Ti(CH₃)₂* dissociation to Ti(CH₃)* and CH₃* on the silicon-terminated (021) surface of C49-phase TiSi₂ (a < c < b setting) by rev-vdW-DF2 (remark: this method puts whole depositions too far uphill; a bond is so stretched that an adsorbate may be little more than its pieces) → reaction energy (each species adsorbed separately) -0.64 eV
Si(100)-(2×1), with one F on each dimer atom, etch step (*Ge)SiF3 → *GeF + SiF2(g) (SiF2 leaving; once the site has reacted with 2 F2; Ge in place of three of the site's Si neighbours), 1.18 nm² cell by HSE06-D3(BJ)//r²SCAN+rVV10 with a ωB97M-V cluster correction (remark: not checked against measurements) → reaction energy (to the adsorbed products, before desorption) 2.61 eV
formation of SiI₂N(C(CH₃)(NCH₃))(CH₃)* and I* from SiI₃N(C(CH₃)(NCH₃))(CH₃)* on the Si-terminated (011) facet of RhSi in the MnP structure (indexed with b < a < c) by RPBE//rev-vdW-DF2 (remark: not checked against measurements; a lower, chelated state may have been missed) → reaction energy (each species adsorbed separately) -1.64 eV
surface decomposition of CH₃NH* to CH₂NH* + H* on the Al termination of Al₃Ti(110) by rev-vdW-DF2 (remark: not checked against measurements) → reaction energy (each species adsorbed separately) 0.82 eV
otherwise Cl-passivated Si(001)-2×1 surface with rebonded SB steps, reaction H* + H* → H2(g) (recombinative desorption) at two neighbouring rebonded atoms at a step's foot (Ge-H and Ge-H), periodic surface cell, 4.73 nm² by rev-vdW-DF2//r²SCAN+rVV10 (remark: not checked against measurements; a state with two lone dangling bonds may have a lower, spin-polarized form; its electronic state is in doubt) → reaction energy (to the adsorbed products, before desorption) 1.37 eV, desorption energy of the gaseous product 0.14 eV
bare Cu(111) slab, reaction [C2H5O]* + Hf(OtBu)4 → OtBu* + [C2H5O]Hf(OtBu)3 (Hf(OtBu)4 = tetrakis(tert-butoxo)hafnium) at a full inhibitor layer of ethanol (bound by EtOH → C2H5O* + ½ H2; 4.7 per nm²), simulation cell cross-section 1.48 nm² by optB88-vdW//r²SCAN+rVV10 (remark: not checked against measurements; a surface atom is drawn up, over an unknown barrier) → reaction energy (from the separated reactants to the separated products) 1.02 eV
amorphous Si₂N₂O network, reaction Si-O + H2 → Si-H + H-O of one molecule with one Si-O bond, scission of a representative 1.64 Å bond, with 1 O and 3 N around the attacked silicon and 2 Si subtending 157° at the leaving oxygen by rev-vdW-DF2 on r²SCAN+rVV10 geometries (remark: the same calculation in r2SCAN+rVV10 missed its lab check on reaction energies; a learned potential made the glass) → reaction energy (from the free gas and the empty glass, negative if favourable) 1.83 eV
CHCHCHC(ads) → CHCHC(ads) + CH(ads) on mixed-terminated (Al/Sc) Al₃Sc(111) by r²SCAN+rVV10//rev-vdW-DF2 (remark: not checked against measurements) → reaction energy (each species adsorbed separately) 0.53 eV
CCHCH₂CHC* + O* → CCHCHCHC* + OH* step on the (111) surface of Ir by rev-vdW-DF2 (remark: not checked against measurements) → reaction energy (each species adsorbed separately) 0.38 eV
a-SiBCN containing 8 at.% H (Si₂₈B₂₄N₅₄C₈H₁₀ cell), reaction B-N + NH3 → B-NH2 + H-N of one molecule with one B-N bond, average of 3 typical bonds by rev-vdW-DF2 on r²SCAN+rVV10 geometries (remark: the same calculation in r2SCAN+rVV10 missed its lab check on reaction energies; the glass is a bond-switching model; this glass's gap and easiest reactions may be those of defects; at some sites the attacked bond doesn't fully break) → reaction energy (from the free gas and the empty glass, negative if favourable) 0.12 eV
OH-covered wurtzite ZnO(0001) with 5.6 bridging OH groups per nm², reaction O-H* + SiH3(NiPr2) → O-SiH3* + HNiPr2 (first ligand exchange), periodic surface cell, 1.08 nm² by r²SCAN+rVV10 (remark: not checked against measurements; the polar slab has an unscreened field) → reaction energy (from the separated reactants to the separated products) -0.09 eV, reaction energy (from the separated reactants to the separated products, at the best site found) -0.97 eV, reaction energy (from the separated reactants to the adsorbed products, before desorption) -1.20 eV, desorption energy of the gaseous product 1.11 eV
the reaction Al(CH3)3* + RhCl(PF3)2* → Al(CH3)3Cl* + Rh(PF3)2* on Rh(111) by optB88-vdW//rev-vdW-DF2 (remark: this method puts whole depositions too far uphill; a pose with a barely broken bond is lower) → reaction energy (each species adsorbed separately) 1.09 eV